DFT results

Sr–O pair in Ga32In4N36; HSE06 momentum matrix elements and transition energies; electron radiative capture coefficient: 1.29 10⁻¹³ cm³/s
Ca in Al16Ga20N36; HSE06 momentum matrix elements and transition energies; electron radiative capture coefficient: 0.310 10⁻¹³ cm³/s
Be–P pair in Al8Ga28N36; HSE06 momentum matrix elements and transition energies; electron radiative capture coefficient: 0.809 10⁻¹³ cm³/s
Sr in Ga32In4N36; HSE06 momentum matrix elements and transition energies; electron radiative capture coefficient: 0.119 10⁻¹³ cm³/s
Sr point defect in the Al26Ga10N36 host; HSE06 momentum matrix elements and transition energies; electron radiative capture coefficient: 0.124 10⁻¹³ cm³/s
Mg point defect in the Al15Ga18In3N36 host; HSE06 momentum matrix elements and transition energies; electron radiative capture coefficient: 1.00 10⁻¹³ cm³/s